Crystal; Space group; Case; Functional; Remark; Ionization energy [eV]
cadmium dibromide; R-3m, rhombohedral; isolated sheet, number of layers: 3; optB86b-vdW; -; 7.37
(1 0 1)-oriented KTlSe₂ surface; I4/mcm, tetragonal; 13.2 Å slab; r2SCAN; -; 5.15
(0 1 0)-oriented CsRbHOCl surface; Cm, monoclinic; 6.5 Å slab; PBEsol; -; 4.40
(11-20)-oriented La₅As₄Bi surface; R-3m, rhombohedral; 8.7 Å slab; PBEsol; -; 3.16
(11-20)-oriented Ba₂Zn₂O₂SeTe surface; P3m1, trigonal; 10.5 Å slab; HSE06; -; 4.63
(1 1 0)-oriented In₂SeS surface; Pmn2₁, orthorhombic; 11.4 Å slab; PBEsol; -; 5.58
(0 0 1)-oriented Ca₂BiF surface; P4/nmm, tetragonal; 8.8 Å slab; HSE06; -; 3.39
(10-10)-oriented ScGaN₂ surface; R-3m, rhombohedral; 4.5 Å slab; HSE06; -; 3.32
LiLuS2; I41/amd; (101) surface, 9.5 Å film; WC; -; 5.81
(0 0 1)-oriented Y₂NiF₈ surface; C2/m, monoclinic; 8.6 Å slab; r2SCAN+rVV10; -; 5.84
WMoS₂Te₂; Pm, monoclinic; isolated sheet, number of layers: 3; TM; doubtful; 4.94
(1 0 0)-oriented iron(II) sulphate surface; Pmn2₁, orthorhombic; 11.9 Å slab; HSE06; not the ground state; 7.09